DFT results

reaction C2* → 2 C* on Ru(0001) precovered with 11.8 F per nm², slab area 1.02 × 10⁻¹⁴ cm² per cell
functional: harmonic transition-state theory on RPBE//rev-vdW-DF2
remark: the barrier may be too high, as the path starts above the reactants' lowest state
300 °C reverse rate constant per site at unit coverages, log10(k/s⁻¹): -3.0

reaction Al(dmap)Cl* → Al(dmap)* + Cl* on Al/Ni-terminated NiAl(110), dmap: 1-dimethylamino-2-propoxide
functional: harmonic transition-state theory on RPBE//rev-vdW-DF2
remark: a lower minimum than the products' lies just after the saddle
300 °C reverse rate constant per site at unit coverages, log10(k/s⁻¹): 12.3

reaction Co(CH3CH(CH2)CH3)(tmeda)Cl* → Co(tmeda)Cl* + CH3CH(CH2)CH3* on Al/Co-terminated CoAl(110), tmeda: tetramethylethylenediamine
functional: harmonic transition-state theory on rev-vdW-DF2
remark: this method missed its lab check on barriers; the barrier may be far too high, as the path may not begin at the reactant's lowest pose
300 °C reverse rate constant per site at unit coverages, log10(k/s⁻¹): 1.1

dissociation of adsorbed AlHBr2 into adsorbed AlHBr and Br on Mo(110)
functional: harmonic transition-state theory on optB88-vdW//rev-vdW-DF2
remark: the same calculation in rev-vdW-DF2 missed its lab check on barriers; a bond is so stretched that an adsorbate may be little more than its pieces; the saddle is mainly another motion than the bond's breaking
300 °C reverse rate constant per site at unit coverages, log10(k/s⁻¹): 6.7